| Compound | Space group | System | Theory | Theoretical bandgap energy [eV] | experiment |
|---|---|---|---|---|---|
| calomel (ClHg) | - | - | PBE0@PBE | 4.0 | band gap = 3.5 eV |
| HfO8Si3 | C2/m, monoclinic | keeping the GeSi3O8 lattice | HSE06@PBE | 5.7 | - |
| Ge2InScTe5 | P3m1, trigonal | - | optB86b-vdW | 0.0 | - |
| HfO9Pb3Sn2 | Cmmm, orthorhombic | under an applied pressure of 6 GPa | DFT (r2SCAN) | 3.2 | - |
| C7Ta6Zr | R-3m, rhombohedral | ε = +2% along [0001], all other strain components zero | DFT (PBEsol) | 0.0 | - |
| GaO6Pb2Sb | P4/mmm, tetragonal | - | DFT (PBEsol) | 0.7 | - |
| ordered Ge0.2Si0.8C | I-4, tetragonal | uniaxial strain ∥ [110]: -3% | hybrid DFT (HSE06) | 2.0 | - |
| ferroelectric LiNbO3 | R3c, rhombohedral | - | hybrid DFT (HSE06) | 4.9 | optical gap = 3.78 eV (single crystal, indirect, non-reduced crystal, optical absorption) |
| AsGa | P63mc, hexagonal | keeping the GaP lattice | hybrid DFT (HSE06) | 1.7 | unstrained AsGa (zincblende, F-43m): band gap = 1.4 eV |
| CdS6Sn5 | Pm, monoclinic | biaxial ε_∥ = +0.75%, (010) plane | HSEsol | 0.9 | - |
| Sb2SnTe4 | - | 2D form, ε_biax = +1% in plane | HSE06@PBE | 0.7 | - |
| GeCSe4 | Cc | - | HSE06@PBE | 2.0 | - |